Calculated properties

According to vdW-DF-cx, a Sr3Cu2O5(010) slab [Immm] (7.8 Å film) (remark: doubtful: it includes the strain energy of another functional's geometry) has an E_surf of 1.26 J/m2.
According to r2SCAN, the (10-10) surface of WCo [R-3m] (3.9 Å film) has an E_surf of 2.91 J/m2.